Al3MgY2 in P6_3/mmc
functional: DFT (r2SCAN)
bulk elastic modulus: 72 GPa

ThCa2H8 in Immm
functional: DFT (r2SCAN)
Th 6d orbital occupancy per atom: 2.7
normalized first moment of the occupied Th 6d projected density of states about the VBM: -2.61 eV
Th 5f orbital occupancy per atom: 0.6
normalized first moment of the occupied Th 5f projected density of states about the VBM: -1.22 eV
H 1s orbital occupancy per atom: 1.3
normalized first moment of the occupied H 1s projected density of states about the VBM: -2.37 eV